Calculated properties

With rev-vdW-DF2, we obtain for WOF4_ads on tungsten (110) a shortest bond from adsorbate W to surface W of 2.72 Å, a shortest bond from adsorbate F to surface W of 2.07 Å, a shortest bond from adsorbate O to surface W of 2.04 Å, a longest W-F bond length within the adsorbate of 2.19 Å and a W-O bond length within the adsorbate of 1.82 Å.